Simulation summary

At the PBEsol level, MgTlBi [F$\bar{4}$3m] (remark: without LO-TO splitting) shows a top zone-centre optical mode of 186 cm-1. At the HSE06 level, HfCuAg3Zn [R3m] (remark: without LO-TO splitting) shows a top zone-centre optical mode of 298 cm-1. According to PET-OMAD-S+D3(BJ) (machine-learned potential), Mo$_3$S$_2$SeTe$_3$ [Cm] (remark: without LO-TO splitting) has a top zone-centre optical mode of 405 cm-1. At the r2SCAN level, NaVNiAs2 [I-4m2] (remark: without LO-TO splitting) shows a top zone-centre optical mode of 317 cm-1. At the rVV10 level, InGaSb2Se2Te4 [Pm] (remark: without LO-TO splitting) shows a top zone-centre optical mode of 179 cm-1. According to rVV10, ZrSnS$_2$Te$_2$ [P3m1] (uniaxial [11$\bar{2}$0] strain of +1.5%, laterally clamped) (remark: without LO-TO splitting) has a top zone-centre optical mode of 277 cm-1. At the PBEsol level, MgRuGa [Pmmm] (remark: without LO-TO splitting) shows a top zone-centre optical mode of 319 cm-1. At the r2SCAN level, Na$_2$InGaTe$_4$ [I$\bar{4}$] (remark: without LO-TO splitting) shows a top zone-centre optical mode of 205 cm-1. According to HSE06, HfTi$_3$N$_2$ [Imma] (remark: without LO-TO splitting) has a top zone-centre optical mode of 652 cm-1. At the MACE-MPA-0 (machine-learned potential) level, Pb$_2$Sn$_2$S$_3$Se [R$\bar{3}$m] (remark: without LO-TO splitting) shows a top zone-centre optical mode of 241 cm-1. According to PBEsol, In$_3$BO$_3$ [P6$_3$/m] (remark: without LO-TO splitting) has a top zone-centre optical mode of 1213 cm-1. According to r2SCAN, Ni$_2$Al [Fd$\bar{3}$m] (constrained to the Ni$_2$In lattice) (remark: without LO-TO splitting) has a top zone-centre optical mode of 326 cm-1. According to r2SCAN, Ti$_2$MoC [C2/m] (constrained to the Ti$_2$NbC lattice) (remark: without LO-TO splitting) has a top zone-centre optical mode of 619 cm-1. According to PBEsol, BaCo$_2$C$_2$ [I4/mmm] (remark: without LO-TO splitting) has a top zone-centre optical mode of 626 cm-1. At the HSE06 level, HfTiZnIn [P4mm] (biaxially strained by +2.4% in the (001) plane) (remark: without LO-TO splitting) shows a top zone-centre optical mode of 223 cm-1. According to PET-OMat-S (machine-learned potential), Ti$_2$PtAl$_3$ [Cmmm] (remark: without LO-TO splitting) has a top zone-centre optical mode of 342 cm-1.